Simulation summary

| crystal | space group | case | theory | remark | base-10 logarithm of the formula-unit diffusion coefficient for net, non-tracer transport parallel to c, in cm²/s, at 100 °C | base-10 logarithm of the formula-unit diffusion coefficient for net, non-tracer transport parallel to c, in cm²/s, at 300 °C | base-10 logarithm of the formula-unit diffusion coefficient for net, non-tracer transport parallel to c, in cm²/s, at 400 °C |
|---|---|---|---|---|---|---|---|
| Al3Y | P63/mmc | 0.2 at.% excess Al | PBEsol + transition-state theory with r2SCAN vibrations | the same calculation in r2SCAN missed its lab check on diffusion in compounds; a lower path may exist | -48.0 | -31.6 | -27.1 |